According to CAM-B3LYP, PbCdSnSe3 in P3m1 has a computed smallest direct gap of 2.889 eV.